- V₇W (R-3m): r²SCAN average QTAIM charge of V 0.19 e, average QTAIM charge of W -1.30 e